Calculated properties

At the MS1 level, a neutral Y vacancy (site 1 of 2) in Y2H2ClI3 (P3m1) (32-atom cell) shows a maximum atom-resolved spin moment of 0.247 Bohr magnetons. At the DFT (PBEsol) level, Sr2MnZnO2S2 (Cm) shows a maximum atom-resolved spin moment of 3.559 Bohr magnetons. At the PBEsol+SOC level, Sc3CrS6 (R-3) shows a maximum atom-resolved spin moment of 2.763 Bohr magnetons and a magnitude of the largest atomic orbital magnetic moment of 0.027 Bohr magnetons. At the r²SCAN+rVV10 level, Sr6Hf6HO17 (I422) (remark: doubtful: the moment doesn't fit the electron count, so bands are partly filled on this k-mesh) shows a maximum atom-resolved spin moment of 0.059 Bohr magnetons. According to AK13, MnPdO4 (C2/m) (remark: not the ground state) has a maximum atom-resolved spin moment of 3.052 Bohr magnetons. At the HISS level, a sheet of VMn3Te8 (R-3m) (1 layer) shows a maximum atom-resolved spin moment of 4.064 Bohr magnetons. According to DFT-LDA, CsCrTe2 (R-3m) has a maximum atom-resolved spin moment of 3.622 Bohr magnetons. According to HSE06 hybrid DFT, TiHf2NbO8 (Cmmm) has a maximum atom-resolved spin moment of 0.752 Bohr magnetons. At the r2SCAN meta-GGA level, the (001) surface of LiTiSi2O6 (C2/c) (9.9 Å film) shows a maximum atom-resolved spin moment of 0.000 Bohr magnetons. At the SCAN+rVV10 level, NdTeCl (P4/nmm) shows a maximum atom-resolved spin moment of 2.728 Bohr magnetons. According to r²SCAN+rVV10, the (11-20) surface of PdNiF6 (R-3) (4.9 Å film) has a maximum atom-resolved spin moment of 1.706 Bohr magnetons. At the BLYP level, RuGaF6 (R-3) shows a maximum atom-resolved spin moment of 0.842 Bohr magnetons.